Calculated properties

[DFT-HSE06] Cd3Hg2Se4Te in P1: calculated widest band gap in the vicinity of the Fermi level = 0.548 eV, calculated E_gap (HOMO-LUMO) = 0.548 eV